{"formula": "NH₃* + O* → NH₂* + OH* on Rh(111) predosed to 11.9 O per nm²", "case": "lateral cell area: 1.01 nm²", "xc": "harmonic transition-state theory on RPBE//rev-vdW-DF2", "log10 of the forward rate constant in s⁻¹ (200 °C, per site at unit coverages)": -6.9, "log10 of the forward rate constant in s⁻¹ (300 °C, per site at unit coverages)": -3.5, "log10 of the forward rate constant in s⁻¹ (400 °C, per site at unit coverages)": -1.1, "log10 of the backward rate constant in s⁻¹ (300 °C, per site at unit coverages)": 4.7}
{"formula": "loss of one Cl atom from adsorbed MoOCl₃ to the Mo(110) surface, leaving MoOCl₂* and Cl*, at an aluminum precoverage of 14.3 atoms per nm²", "case": "lateral cell area: 1.12 nm²", "xc": "harmonic transition-state theory on RPBE//rev-vdW-DF2", "remark": "it may split as it lands; may be too fast, as any rise to the separated fragments isn't counted", "log10 of the forward rate constant in s⁻¹ (200 °C)": 11.7, "log10 of the forward rate constant in s⁻¹ (300 °C)": 11.9, "log10 of the forward rate constant in s⁻¹ (400 °C)": 12.1}